r²SCAN run on InGaZnO4 in a low-density amorphous state at 5.53 g/cm³, In atom (bonded to 5 O; 3.22 Å from the defect) at an O vacancy holding one H (charge -1; as H on metal; the missing O was bonded to 1 Ga and 3 Zn; nearest metals Zn at 2.0 Å, Ga at 2.2 Å, Zn at 2.5 Å, Zn at 2.5 Å and Zn at 2.7 Å) (remark: such values missed their lab check, which had only other elements; a learned potential made the glass; it may ionize in a larger cell; metals trap two of the electrons, and in HSE06 such forms are almost never as stable as charge +1) finished: C_Q(¹¹⁵In) = -216 MHz, electric-field-gradient (EFG) asymmetry η = 0.81